First-principles data

Compound  Case  Functional  Result
the third intermediate in the aqueous cleavage of the Si-N bond of Si(OH)F2-NHSiH3 (a cluster model of silicon nitride) by HO2⁻ (keeping its O-O bond)  3 further explicit waters, etchant at 1 mol/L, associative path; at this point: adduct  ωB97M-V/SMD//B3LYP-D4  Wiberg index of the scissile Si–N bond to the leaving group 0.36; IAO charge on the central Si atom 1.90 e; IAO charge on the leaving N -0.94 e
fourth transition state in the aqueous cleavage of the Si-N bond of SiF3-N(SiH3)2 (a cluster model of silicon nitride) by acid hydrolysis with H3O⁺  6 further explicit waters, etchant at 1 mol/L, associative path; at this point: Si-N breaks  ωB97M-V/SMD//B3LYP-D4  Wiberg index of the scissile Si–N bond to the leaving group 0.19; IAO charge on the central Si atom 2.06 e; IAO charge on the leaving N -1.14 e
2nd intermediate in Si-N cleavage with H$_2$F$_3$⁻(aq) as the etching species and the Si(CH$_3$)(NH$_2$)$_2$-NHSiH$_3$ cluster standing in for SiCN  3 further explicit waters, etchant at 1 mol/L, associative path; at this point: adduct  ωB97M-V/SMD//B3LYP-D4  Wiberg index of the scissile Si–N bond to the leaving group 0.80; IAO charge on the central Si atom 1.72 e; IAO charge on the leaving N -1.16 e; WBI of the newly formed Si–F bond 0.47
second intermediate in the aqueous cleavage of the Si-N bond of SiCl(OH)2-NHSiH3 (a cluster model of nitride with leftover Cl) by H2F3⁻  3 further explicit waters, etchant at 1 mol/L, associative path; at this point: adduct  ωB97M-V/SMD//B3LYP-D4  Wiberg index of the scissile Si–N bond to the leaving group 0.46; IAO charge on the central Si atom 1.80 e; IAO charge on the leaving N -0.95 e; WBI of the newly formed Si–F bond 0.58
first Si-N cleavage intermediate (silicon nitride cluster model Si(NH$_2$)$_2$(OH)-N(SiH$_3$)$_2$, etching species H$_2$PO$_4$⁻, aqueous)  3 further explicit waters, etchant at 1 mol/L, associative path; at this point: adduct  ωB97M-V/SMD//B3LYP-D4  Wiberg index of the scissile Si–N bond to the leaving group 0.68; IAO charge on the central Si atom 1.75 e; IAO charge on the leaving N -1.34 e
fifth transition state in the aqueous cleavage of the Si-N bond of Si(NH2)2(OH)-NHSiH3 (a cluster model of silicon nitride) by acid hydrolysis with H3O⁺  6 further explicit waters, etchant at 1 mol/L, associative path; at this point: H transfer  ωB97M-V/SMD//B3LYP-D4  Wiberg index of the scissile Si–N bond to the leaving group 0.60; IAO charge on the central Si atom 1.77 e; IAO charge on the leaving N -1.10 e
third transition state for NH$_3$-assisted hydrolysis of the Si–N bond in the silicon nitride cluster model Si(NHSiH$_3$)$_2$(NH$_2$)-NHSiH$_3$ in aqueous solution  3 further explicit waters, etchant at 1 mol/L, associative path; at this point: H transfer  ωB97M-V/SMD//B3LYP-D4  Wiberg index of the scissile Si–N bond to the leaving group 0.48; IAO charge on the central Si atom 1.73 e; IAO charge on the leaving N -1.02 e
the third transition state in the aqueous cleavage of the Si-N bond of Si(OPO(OH)2)(OH)2-NHSiH3 (a cluster model of nitride in phosphoric acid) by two HF  3 further explicit waters, etchant at 1 mol/L, its parts already together, associative path; at this point: Si-N breaks  ωB97M-V/SMD//B3LYP-D4  Wiberg index of the scissile Si–N bond to the leaving group 0.19; IAO charge on the central Si atom 1.95 e; IAO charge on the leaving N -0.98 e